| Compound | System | Functional | Remark | Result |
|---|---|---|---|---|
| H-terminated Ge(110) | reaction SnCl4(g) + H* → SnCl3* + HCl(g) (exchange with a surface group; the two bonds swap partners) at a surface Ge atom, surface cell area 1.36 nm² | RPBE//r²SCAN+rVV10 | not checked against measurements | transition-state energy relative to the adsorbed state 1.86 eV; saddle-point energy relative to the separated reactants 2.06 eV; reverse activation energy from the adsorbed products 1.93 eV; overall energy barrier including desorption (largest rise from any state to a later one) 2.06 eV |
| amorphous SrTiO3 network | reaction Sr-O + H2O → Sr-OH + H-O of one molecule with one Sr-O bond, for cleavage of one typical Sr–O bond of length 2.65 Å, Sr center bound to 7 O, departing O bound to 1 Ti and 3 Sr, angles at O of 101°, 116° and 125° to the bond | r²SCAN on r²SCAN+rVV10 geometries | barely checked against measurements; a learned potential made the glass; other bonds change too; probably about 0.2 eV too low, to judge by coupled cluster on molecules; the search is unsure in glasses with a metal; next to no barrier is left with zero-point energy; a higher saddle may lie on the way | barrier height from the molecule's lowest-energy configuration adjacent to the bond 0.02 eV |